Within DFT (r2SCAN), Fe₄CoPd₃ in P4/mmm, #123 is found to have a magnetization M of 1.92 μB/atom.